{"compound": "calcium tin oxide (Ca6Sn2O)", "space_group": "P-3m1, No. 164", "system": "(10-10) slab, 11.9 Å thick", "method": "HSE06", "calculated VBM–CBM gap [eV]": 0.57}
{"compound": "intermetallic Mo2IrPt5", "space_group": "Amm2, No. 38", "method": "PBEsol", "near-Fermi-level density of states (DOS, window half-width ≈ 0.4 eV) [states/eV per atom]": 0.916, "excess enthalpy over a mechanical mixture of P63/mmc MoIr3 and P63/mmc MoPt3 [meV/atom]": 32.59}
{"compound": "intermetallic La3RhPt2Sn3", "space_group": "P31m, No. 157", "method": "r2SCAN", "lattice parameter along the a axis [angstrom]": 7.652, "c-axis length [angstrom]": 4.192}
{"compound": "indium aluminum nitride (InAl7N8)", "space_group": "Pm, No. 6", "system": "neutral vacancy on the N sublattice (V_N) (site 5 of 8), 32-atom supercell, elemental reference states", "method": "mBEEF", "remark": "doubtful: it includes the strain energy of another functional's geometry", "energy of formation [eV]": 6.15}
{"compound": "YIr4Ga6", "space_group": "I-42m", "system": "(001) surface, 9.2 Å film", "method": "HISS", "calculated VBM–CBM gap [eV]": 0.00}
{"compound": "CaAgAsO4", "space_group": "I-4, No. 82", "method": "PBEsol", "total (electronic + ionic) dielectric constant": 7.9}
{"compound": "Zr2Pt2GaBi", "space_group": "I-42d", "system": "(110) surface, 6.7 Å film", "method": "PET-OMat-S (machine-learned potential)", "surface energy γ [J m-2]": 1.42}
{"compound": "magnesium zinc sulfide (MgZn2S3)", "space_group": "I-4m2, No. 119", "system": "neutral vacancy on the Mg sublattice (V_Mg), 30-atom supercell, elemental reference states", "method": "LDA", "remark": "doubtful: it includes the strain energy of another functional's geometry", "energy of formation [eV]": 5.85}
{"compound": "In2GaAl4P7", "space_group": "Imm2", "system": "neutral Al-on-In antisite, 28-atom cell, from the pure elements", "method": "r2SCAN", "energy of formation [eV]": -0.78}
{"compound": "lanthanum cobalt platinum germanide (La2CoPt3Ge4)", "space_group": "C222, No. 21", "system": "Rh-on-Pt substitution (Rh_Pt) (4-fold site), on 1 of 9 sublattice sites", "method": "r2SCAN", "remark": "doubtful", "energy of substitution [eV]": 0.30}
{"compound": "Sn3InGe11C3", "space_group": "P1, No. 1", "system": "pair arrangement: intermediate", "method": "PBEsol", "remark": "doubtful: the cells may differ in a second way, such as a distortion that only some of them made, so their differences needn't come from the stated change", "pairwise interaction energy ΔE_int (positive = repulsive) [eV]": -0.904}
{"compound": "AgNO3", "space_group": "R-3c", "system": "neutral N vacancy, 30-atom cell, from the pure elements", "method": "HSE06", "energy of formation [eV]": 2.57}
{"compound": "Mn2Fe2Co", "space_group": "Fmmm", "method": "WC", "near-Fermi-level density of states (DOS, window half-width ≈ 0.2 eV) [states/eV per atom]": 1.462, "spin polarization ratio near the Fermi energy [%]": 22.49, "maximum atom-resolved spin moment [Bohr magnetons]": 2.041}
{"compound": "strontium lutetium oxide (Sr3Lu4O9)", "space_group": "R32, No. 155", "method": "PBEsol", "formation energy [eV per atom]": -3.29}
{"compound": "intermetallic CoPt5Ni4 (110) surface", "space_group": "P4/mmm, No. 123", "system": "5.7 Å thick", "method": "SevenNet-0 (machine-learned potential)", "surface energy γ [J m-2]": 2.18}
{"compound": "palladium cobalt nickel germanide (Pd4Co3NiGe4)", "space_group": "I-42m, No. 121", "method": "MS-PBEl", "remark": "doubtful: it includes the strain energy of another functional's geometry", "formation energy [eV per atom]": -0.39}
{"compound": "cesium tetrachloroaluminate (100) surface", "space_group": "Pnma, No. 62", "system": "17.5 Å thick", "method": "r2SCAN", "CBM depth below vacuum [eV]": 1.10}
{"compound": "intermetallic HfPt7", "space_group": "C2/m, No. 12", "system": "neutral Hf antisite on the Pt site (Hf_Pt) (next to 12 Pt), 32 atoms per supercell", "method": "r2SCAN", "mean outward NN displacement Δr around the defect [angstrom]": -0.008, "maximum host-atom displacement Δr_max [angstrom]": 0.037}
{"compound": "intermetallic Ba2SrCa (110) surface", "space_group": "F-43m, No. 216", "system": "16.6 Å thick", "method": "r²SCAN+SOC", "remark": "doubtful", "near-Fermi-level density of states (DOS, window half-width ≈ 0.2 eV) [states/eV per atom]": 1.465}
{"compound": "lanthanum rhodium aluminum silicide (La2Rh3AlSi4)", "space_group": "P-4m2, No. 115", "system": "neutral vacancy on the Rh sublattice (V_Rh) (5-fold site), 30 atoms per supercell", "method": "LAK", "near-Fermi-level density of states (DOS, window half-width ≈ 0.4 eV) [states/eV per atom]": 0.450}
{"compound": "BaLa2S4", "space_group": "I-42d", "system": "Sb substituting for S, 1 in 16", "method": "r²SCAN+rVV10", "calculated max. energy gap near E_F [eV]": 0.626, "calculated E_LUMO − E_HOMO [eV]": 0.280}
{"compound": "Al5P4Sb (100) surface", "space_group": "I-4, No. 82", "system": "13.3 Å thick", "method": "BLYP+D3", "remark": "doubtful: it includes the strain energy of another functional's geometry", "surface energy γ [J m-2]": 1.61}
{"compound": "BaBr2", "space_group": "P31m", "system": "neutral H interstitial, 27-atom cell", "method": "vdW-DF-C09", "total spin moment per cell [Bohr magnetons]": 1, "maximum atom-resolved spin moment [Bohr magnetons]": 0.411}
{"compound": "zirconium germanate", "space_group": "I4_1/amd, No. 141", "method": "r²SCAN+rVV10", "hole conductivity effective mass (directional harmonic mean) [m_e]": 2.514}
{"compound": "Ga5Al2As7", "space_group": "Imm2", "system": "Ge substituting for Ga (site 3 of 3), 1 in 10", "method": "WC", "calculated max. energy gap near E_F [eV]": 0.381, "calculated E_LUMO − E_HOMO [eV]": 0.000}
{"compound": "ScZrFeSiGe", "space_group": "Cm, No. 8", "method": "LDA", "remark": "doubtful: it includes the strain energy of another functional's geometry", "excess enthalpy over a mechanical mixture of C2/m ScZrFeGe2 and C2/m ScZrFeSi2 [meV/atom]": 0.491}
{"compound": "intermetallic MgPdAu6", "space_group": "I4/mmm, No. 139", "method": "r2SCAN", "formation energy [eV per atom]": -0.27}
{"compound": "intermetallic CaAu7", "space_group": "Fm-3m, No. 225", "system": "neutral vacancy on the Au sublattice (V_Au) (next to 12 Au), 32 atoms per supercell", "method": "PBEsol+SOC", "near-Fermi-level density of states (DOS, window half-width ≈ 0.4 eV) [states/eV per atom]": 0.356}
{"compound": "Hg3S2F2", "space_group": "I2_13, No. 199", "system": "neutral vacancy on the Hg sublattice (V_Hg), 28-atom supercell, elemental reference states", "method": "PBEsol", "remark": "doubtful: the cell, or its vacuum, may be too small for this result", "energy of formation [eV]": 1.59}
{"compound": "scandium thiophosphate", "space_group": "P-1, No. 2", "system": "freestanding sheet, 2-layer slab", "method": "rVV10", "calculated E_g (direct) [eV]": 1.754}
{"compound": "AgCuAl", "space_group": "P21/m", "system": "(100) surface, 8.2 Å film", "method": "PBEsol", "work function Φ [eV]": 4.17}
{"compound": "Ga2NP (010) surface", "space_group": "Cm, No. 8", "system": "8.8 Å thick", "method": "r2SCAN", "remark": "doubtful: the cell isn't fully relaxed", "calculated VBM–CBM gap [eV]": 0.88}